Computed values

## NiPt2 (P-3m1, No. 164)
HSE results
calculated band gap: 0.00 eV

## TlYGeS4 (P21/m, No. 11)
HSE results
calculated band gap: 2.87 eV

## α-LZP
HSE results
calculated band gap: 6.15 eV

## C12H10O16Tb2 (P-1, No. 2)
HSE results
remark: 4f levels left out
calculated band gap: 4.71 eV

## Sc4CSe3 (I4/mmm, No. 139)
HSE results
calculated band gap: 0.00 eV

## LiGeSbF6 (P3, No. 143)
HSE results
calculated band gap: 5.35 eV

## Ti2Pd2InAl (P-6m2, No. 187)
r²SCAN results
calculated band gap: 0.00 eV

## C8H8Cu3Na2O16 (P-1, No. 2)
HSE results
calculated band gap: 3.49 eV